First-principles data

r²SCAN+rVV10 with HSE06 band edges run on TiO2(110) [P42/mnm] deposited on TeO3(12-32) [R-3c] finished: barrier height for holes going from TiO2 to TeO3 = 0.224 eV, barrier height for electrons going from TeO3 to TiO2 = 0.452 eV
r²SCAN+rVV10 with HSE06 band edges run on CdCl2(0001) [R-3m] deposited on DyCl3(021) [Cmcm] (remark: 4f levels left out) finished: barrier height for holes going from CdCl2 to DyCl3 = -0.184 eV, barrier height for electrons going from DyCl3 to CdCl2 = -0.107 eV
r²SCAN+rVV10 with HSE06 band edges run on NaBr(100) [Fm-3m] deposited on Cu2O(110) [Pn-3m], coincidence cell 2 finished: barrier height for holes going from NaBr to Cu2O = -2.46 eV, barrier height for electrons going from Cu2O to NaBr = 0.922 eV
r²SCAN+rVV10 with HSE06 band edges run on Na2Te(110) [Fm-3m] deposited on InP(110) [F-43m] finished: barrier height for holes going from Na2Te to InP = -0.602 eV, barrier height for electrons going from InP to Na2Te = 0.736 eV